Calculated properties

According to r²SCAN+rVV10, NH4Br3 (space group Cm) has a formation enthalpy of -0.44 eV atom⁻¹.

According to r²SCAN+rVV10, IOF (space group P2<sub>1</sub>2<sub>1</sub>2<sub>1</sub>, orthorhombic) has a formation enthalpy of -0.74 eV atom⁻¹.

At the r²SCAN+U level, LiFe2SbO6 (space group Fdd2) shows a formation enthalpy of -1.71 eV atom⁻¹.

In the lab, Cd(OH)2 (hexagonal, P-3m1) shows a formation enthalpy of -561 kJ/mol (298 K). At the r²SCAN+D4 level, cadmium hydroxide (Cd(OH)<sub>2</sub>) (space group Imm2, orthorhombic) shows a formation enthalpy of -1.11 eV atom⁻¹.

According to DFT-PBE, intermetallic MnRu (space group P6<sub>3</sub>/mmc, hexagonal) has a formation enthalpy of 0.04 eV atom⁻¹.

According to r²SCAN+rVV10, V<sub>5</sub>O<sub>4</sub>F<sub>2</sub> (space group P-3m1, trigonal) has a formation enthalpy of -2.46 eV atom⁻¹.

According to r²SCAN+rVV10, Au<sub>2</sub>IBr (space group Cmme, orthorhombic) has a formation enthalpy of -0.07 eV atom⁻¹.

At the DFT (r2SCAN) level, the titanium copper carbide Ti<sub>2</sub>CuC (space group P6<sub>3</sub>/mmc, hexagonal) shows a formation enthalpy of -0.46 eV atom⁻¹.

At the r²SCAN+U+rVV10 level, Na2MnI4 (space group Pbam) shows a formation enthalpy of -1.17 eV atom⁻¹.

At the DFT (r2SCAN) level, the rubidium thorium selenide RbTh<sub>2</sub>Se<sub>6</sub> (space group Immm, orthorhombic) shows a formation enthalpy of -1.71 eV atom⁻¹.

According to r²SCAN+U, the zinc nickel oxide Zn<sub>3</sub>Ni<sub>4</sub>O<sub>8</sub> (space group R-3m, rhombohedral) has a formation enthalpy of -1.30 eV atom⁻¹.

At the DFT-PBE level, intermetallic ErMgNi<sub>4</sub> (space group F-43m, cubic) shows a formation enthalpy of -0.41 eV atom⁻¹.

At the DFT (r2SCAN) level, intermetallic CsNa<sub>4</sub>Pt (space group I4/mcm, tetragonal) shows a formation enthalpy of -0.03 eV atom⁻¹.

At the DFT-PBE level, Cs2Mn3Se4 (space group Ibam) shows a formation enthalpy of -0.84 eV atom⁻¹.

According to DFT (r2SCAN), the barium copper selenide BaCuSe<sub>2</sub> (space group P4/nmm, tetragonal) has a formation enthalpy of -1.11 eV atom⁻¹.

According to r²SCAN+U, the thallium iron chloride Tl<sub>3</sub>FeCl<sub>5</sub> (space group I4/mcm, tetragonal) has a formation enthalpy of -1.19 eV atom⁻¹.